[r²SCAN] amorphous In-Ga-Zn oxide (In:Ga:Zn = 2:2:1), O atom (bonded to 1 In, 1 Ga and 1 Zn at 1.82 to 2.24 Å), defect-free, quenched sample 1 (remark: such values missed their lab check; a learned potential made the glass): nuclear quadrupole coupling constant C_Q of ¹⁷O = 6.45 MHz, quadrupole asymmetry parameter η = 0.36
[r2SCAN ΔSCF on HSE06 geometries] SiO2 on the polar planes of Al0.25Ga0.75N, N atom (bonded to 1 H at 1.02 Å and 3 Ga at 1.93 Å; 0.9 Å into the Al0.25Ga0.75N from the interface at the N face (000-1) of Al0.25Ga0.75N) in a stack (remark: atoms' shifts narrowly missed their lab check; one small model of the interface): N 1s binding energy shift relative to the average inside the Al0.25Ga0.75N layer = 0.79 eV
[rev-vdW-DF2] CH3NC(CH3)O adsorbed on the Ir(111) surface: net QTAIM charge on the adsorbate = -0.33 e, ΔΦ upon adsorption (1 adsorbate per 1.03 nm²) = -1.19 eV, highest harmonic vibrational frequency of the adsorbate = 3066 cm^-1
[r2SCAN molecular dynamics] Al2O3 (alumina), recoil event initiated on the aluminum sublattice, corundum, PKA CN = 6 (O), N = 190 atoms, T = 0 K, impulse ~3° off [11-20] and 29° off a PKA→ligand vector, impact parameter b = 0.2 Å for the Al atom 4.8 Å ahead, one MD run with E_PKA = 42.8 eV: PKA displacement magnitude Δr(t = 37.33 fs) = 2.44 Å, PKA displacement magnitude Δr(t = 54.61 fs) = 2.55 Å, PKA displacement magnitude Δr(t = 80.36 fs) = 2.66 Å, PKA displacement magnitude Δr(t = 122.11 fs) = 3.02 Å, PKA displacement magnitude Δr(t = 181.28 fs) = 2.42 Å, PKA displacement magnitude Δr(t = 270.17 fs) = 2.84 Å
[ωB97M-V/SMD//B3LYP-D4 with no outer waters] [Al(HO2)(H2O)5]2+ in water, octahedral, singlet, ligand bound by 1 O, protonated at O; ligand, in any protonation state: peroxide: Al–O(ligand) Wiberg bond index = 0.51, lowest Al–H2O bond order (Wiberg) = 0.35, highest WBI among the Al–H2O bonds = 0.37
[LC-ωPBE-D3(BJ)/SMD//B3LYP-D4] conversion of HF + SiF3(N(SiH3)2) to SiF4 + SiH3(NHSiH3) in water, non-ionized species at 1 mol·L⁻¹ in pure water, solvent not modeled explicitly (remark: checked against only a few measurements; the continuum hydrates HF too weakly): G(products) − G(reactants) at 25 °C = -43.2 kJ/mol
[harmonic transition-state theory on RPBE//rev-vdW-DF2] AlH(CH3)2I* + Cu* -> Al(CH3)2I* + CuH* step on the Al-terminated θ-CuAl2(001) slab (remark: the surface itself rearranges; only an estimate, as no saddle converged): log₁₀(k1/s⁻¹), forward step, per site with θ = 1 for each adsorbed reactant, T = 200 °C = 0.9, log₁₀(k1/s⁻¹), forward step, per site with θ = 1 for each adsorbed reactant, T = 300 °C = 2.7, log₁₀(k1/s⁻¹), forward step, per site with θ = 1 for each adsorbed reactant, T = 400 °C = 4.0
[HSE06 on r2SCAN+rVV10 geometries] wurtzite-type ZnO with magnesium substituted on 50% of the cation sites, fully relaxed, single Zn24Mg24O48 SQS (remark: this method missed its lab check): computed energy gap (counting any defect levels) = 3.71 eV
[DD-PBE0] interstitial H in amorphous In-Ga-Zn oxide (In:Ga:Zn = 1:3:6), mean over sites (remark: a learned potential made the glass; not checked against measurements): Em,min for one proton hop to another O, q = +1 = 0.74 eV
[HSE06 ΔSCF on r2SCAN+rVV10 geometries] hydroxylated monoclinic ZrO2(-111) surface (4.5 bridging OH/nm²), C atom (in C3H5O2; bonded to 2 O and C) of reacted EtCOOH (split into C3H5O2 (on Zr) and H (on O)), areal coverage of 0.75 per square nanometer (remark: not checked against measurements; other products may be lower; less sure, as electrons probably drifted into a level that the hole pulls down): core-level C 1s binding-energy shift (relative to C bonded to 2 O and C in gaseous EtCOOH) = -1.79 eV
[r2SCAN on r2SCAN+rVV10 geometries] amorphous SiO2 with 4.1 Si-CH3 groups/nm², C atom (in C5H2F6O2; bonded to O and 2 C, and to C of the surface) of reacted hexafluoroacetylacetone (enol) (turned into C6H5F6O2 (with CH3 from the slab, on Si)), areal coverage of 0.69 per square nanometer (remark: one small patch, and a learned potential made the glass; other products may be lower): C Bader charge (ground state) = 0.58 e, atoms-in-molecules (AIM) charge on C with the core vacancy present and its charge counted = -0.50 e, ΔN_Bader of the adsorbate (core-hole state minus ground state, overestimates charge transfer) = 0.57
[ωB97M-V//ωB97X-D3(BJ)] gaseous FeEt(CO), name: carbonyl(ethyl)iron (remark: not checked against measurements; spin-contaminated): electron affinity (adiabatic) = 0.91 eV
[r2SCAN + defect scattering theory] Ru2Al3 (space group I4/mmm), interstitial N (remark: not checked against measurements): Tr(Δρ0)/(3c) (c → 0) = 40.4 μΩ cm per at.%, dilute-limit defect resistivity per at.% for current along a = 21.0 μΩ cm per at.%, specific residual resistivity along the c axis (dilute limit) = 79.2 μΩ cm per at.%
[ωB97X-D3(BJ)] gaseous SbH2(OMe), name: dihydrido(methoxo)antimony: Hirshfeld atomic charge of Sb = 0.35 e, Hirshfeld partial charge of each terminal H ligand at the Sb center = -0.06 e, sum of Hirshfeld atomic charges over the OCH3 ligand = -0.22 e
[r2SCAN+rVV10] MeOH adsorbed on hydroxylated rutile SnO2(110), with 4.7 terminal OH and 4.7 bridging OH per nm², not dissociated, surface concentration 0.78E14 cm-2: net atoms-in-molecules (Bader) charge on the adsorbate = 0.01 e, vacuum level shift upon adsorption = 0.07 eV
[r2SCAN on r2SCAN+rVV10 geometries] hydrogen-passivated Si(100)-2×1 surface with a single H on every dimer atom, C atom (in CH3Zn; bonded to 3 H and Zn) of reacted ZnMe2 (split into CH3Zn (on Si) and CH3 (on Si)), areal coverage of 0.85 per square nanometer (remark: other products may be lower): C Bader charge (ground state) = -0.38 e
[HSE06] monoclinic hafnium oxide, Co in an interstitial position (Co_i), total spin moment of 2 μB in the +1 charge state and 1 μB in the 0 charge state, with a metastable structure in the 0 charge state (remark: the host also self-traps holes; such energies were too low in their lab check): Eem for hole capture at q = 0 (vertical, if radiative) = 3.73 eV
[LAK on r2SCAN geometries] Si (Fd-3m) with Tl on 1.56% of the Si sites (7.7×10²⁰ cm⁻³), periodic array of neutral dopants, at the undoped r2SCAN lattice, no spin-orbit coupling (remark: not checked against measurements): height of the valence-band maximum (VBM) above the Fermi energy = 0.215 eV, E_CBM − EF = 1.126 eV
[HSE06 on r2SCAN geometries] a-InGaO (In:Ga = 1:2), In atom (bonded to 5 O at 2.09 to 2.17 Å), no defects, quench #2 (remark: such values missed their lab check, which had only other elements; a learned potential made the glass): QCC C_Q for In-115 = 129 MHz
[scalar-relativistic CCSD(T)] an isolated pair of neutral C and Mo atoms, lowest electronic state found, classical scattering by the repulsive part of the potential, by centre-of-mass energy (remark: not checked against measurements): diffusion cross section at 100 eV = 2.41 Å², diffusion cross section at 300 eV = 1.45 Å², diffusion cross section at 1000 eV = 0.679 Å², diffusion cross section at 3000 eV = 0.297 Å²
[PBE0-D3(BJ)/SMD//B3LYP-D4] SiON wet-etch step in which HF and H3O⁺ jointly cleave the Si-O bond of the model cluster Si(NHSiH3)2(OH)-OSiH3 in water, 3 additional explicit water molecules, 1 M preassociated etchant, associative pathway (remark: this method missed its lab check; in ωB97M-V/SMD it lies below a neighboring minimum, so is no barrier from that side): free energy of TS4 (2 hydrogen transfers) relative to the isolated reactants at 25 °C = 2.1 kJ/mol
[HSE06] cation-codoped polar orthorhombic HfO2 containing Sc (3.12% of cation sites) and Ta (3.12% of cation sites), zero stress, single Hf30ScTaO64 SQS, single domain, axis 1 ∥ long axis, axis 3 ∥ P (fluorite reference) (remark: not checked against measurements): piezoelectric tensor component e33 = -1.30 C/m², piezoelectric tensor component e31 = -1.96 C/m², piezoelectric tensor component e32 = -1.43 C/m², piezoelectric tensor component e15 = -0.33 C/m², piezoelectric tensor component e24 = 0.54 C/m²
[HSE06 on r2SCAN geometries] amorphous InGaZnO4 (cooled at 3 K/ps), In atom (bonded to 6 O; 2.77 Å from the defect) at interstitial H (charge -1; as a hydroxyl; nearest metals Zn at 2.2 Å, In at 2.6 Å, Ga at 2.6 Å, In at 2.7 Å and In at 2.8 Å) (remark: such values missed their lab check, which had only other elements; a learned potential made the glass; metals trap two of the electrons, and in HSE06 such forms are almost never as stable as charge +1; includes a lasting rearrangement of the glass): QCC C_Q for In-115 = -145 MHz
[DD-RSH-CAM] 2H-tungsten disulfide, As atom occupying a W lattice site (As_W) (remark: a charge may not be stable; a further charge may be stable; this method missed its lab check): lowest stable defect charge state = -1 e
[PBE0-D3(BJ)//ωB97X-D3(BJ)] gas-phase dissociative ionization e⁻ + GeCl3(OSiMe3) → GeCl3 + OSiMe3⁺ (rearranged) + 2 e⁻ (remark: not checked against measurements): 0 K thermochemical threshold energy = 10.27 eV
[rev-vdW-DF2] reaction Pt(CH3)(Cp)* → Pt(Cp)* + CH3* on Si-terminated PtSi(011) (axes b < a < c) (remark: the saddle is mainly another motion than the bond's breaking): length of the breaking Pt-C bond in the transition state = 2.19 Å, magnitude of the TS imaginary frequency with the slab atoms held fixed = 21 cm^-1, net Bader charge on the adsorbate in the activated complex = -1.44 e, E_ZPE(TS) − E_ZPE(IS) = -0.05 eV
[RPBE ΔSCF on r2SCAN+rVV10 geometries] gaseous tetraethoxohafnium (Hf(OEt)4), O atom (bonded to C and Hf; one of 4 alike), molecule in isolation (remark: its lab check passed, but lacked some of these elements): O 1s BE (vs. E_vac, one-point calibration to experiment) = 536.44 eV, O 1s core-level shift with respect to O bound to 2 H atoms in gaseous H2O = -3.46 eV
[B2GP-PLYP-D3(BJ)//ωB97X-D3(BJ)] gas-phase dissociation Sc(OMe)3 → Sc(OMe)2 + OCH3 (remark: not checked against measurements): bond cleavage energy at 0 K = 4.92 eV
[optB88-vdW//r2SCAN+rVV10] bare Mo(110), reaction [CH3O3S]* + MoCl5 → Cl* + [CH3O3S]MoCl4* at a full inhibitor layer of methanesulfonic acid (bound by MeSO3H → CH3SO3* + ½ H2; 5.9 per nm²), 1.54 nm² cell (remark: not checked against measurements): ΔE_rxn (separated reactants → adsorbed products) = -0.15 eV
[optB88-vdW//r2SCAN+rVV10] Ru(0001) (clean surface), dicarbonyl(cyclopentadienyl)cobalt adsorbed on a full inhibitor layer of (dimethylamino)trimethylsilane (bound by SiMe3(NMe2) → SiC5H14N* + ½ H2; 1.9 per nm²), surface cell area 1.57 nm² (remark: not checked against measurements; it binds more strongly between the inhibitors): molecular ΔE_ads (negative for binding) = -0.50 eV
[transition-state theory on rev-vdW-DF2//r2SCAN+rVV10] bare Pt(111), reaction MoO2Cl2 → MoO2Cl* + Cl* at a full inhibitor layer of (dimethylamino)trimethylsilane (bound by SiMe3(NMe2) → SiC5H14N* + ½ H2; 1.8 per nm²), less one molecule per cell,, 1.67 nm² cell, gas at 10 Pa (remark: not checked against measurements; an unconfirmed saddle; the product can fall back, so it assumes a further step that takes 1 s; with estimated vibrations): log10(r_net / s⁻¹) per site at 250 °C, competing reactions neglected = 2.9, log10(r_net / s⁻¹) per site at 400 °C, competing reactions neglected = -0.7, log10(r_net / s⁻¹) per site at 550 °C, competing reactions neglected = -2.9
[r²SCAN] W at the Σ9 symmetric tilt grain boundary with [1-10] tilt axis and (221) habit plane in fcc Cu, Cu substitutional site, 2.2 Å off the boundary plane, 1 solute/0.77 nm² (remark: this method missed its lab check): impurity segregation energy with respect to the substitutional position in bulk Cu (negative = attractive) = -0.03 eV